DFT results

When MgCuP (F-43m, cubic) is calculated with r2SCAN, the V/N is 16.2 A^3/atom.